(100) Co₃Ni₈ surface (space group C2/m), thickness t = 7.5 Å; DFT-r2SCAN; specific surface energy: 2.72 J/m^2
(11-20) ordered YP₀.₈Sb₀.₂ surface (space group R-3m), thickness t = 6.0 Å; PET-OMat-S (machine-learned potential); specific surface energy: 1.38 J/m^2
(110) Ca₄ZnAl surface (space group P4/mmm), thickness t = 7.8 Å; DFT-HSE06 (remark: doubtful: it includes the strain energy of another functional's geometry); specific surface energy: 0.59 J/m^2
(10-10) Zr₃Co₂Cu₃ surface (space group P-62m), thickness t = 17.0 Å; DFT-r2SCAN; specific surface energy: 2.23 J/m^2
(110) La₂RhSn₄ surface (space group Amm2), thickness t = 4.8 Å; HSE12s (remark: doubtful: it includes the strain energy of another functional's geometry); specific surface energy: 0.94 J/m^2
Ti6Ir5 (space group Cmmm), (010) surface, 19.0 Å film; DFT-HSE06 (remark: doubtful: it includes the strain energy of another functional's geometry); specific surface energy: 1.98 J/m^2
(001) KTlCl₄ surface (space group I4₁/a), thickness t = 7.5 Å; PET-OMat-S (machine-learned potential); specific surface energy: 0.06 J/m^2
BaPb3 (space group R-3m), (0001) surface, 22.9 Å film; DFT-r2SCAN; specific surface energy: 0.36 J/m^2
(001) CaPtSi surface (space group P2₁3), thickness t = 9.5 Å; HSEsol (remark: doubtful: it includes the strain energy of another functional's geometry); specific surface energy: 1.47 J/m^2
VAu8 (space group I4/mmm), (110) surface, 12.3 Å film; DFT-PBEsol (remark: not the ground state); specific surface energy: 1.05 J/m^2
(010) ordered K₀.₆Na₀.₄I surface (space group Immm), thickness t = 10.3 Å; PET-OMAD-S (machine-learned potential); specific surface energy: 0.08 J/m^2
Al5P4As (space group Cm), (010) surface, 3.9 Å film; MACE-MPA-0 (machine-learned potential); specific surface energy: 0.72 J/m^2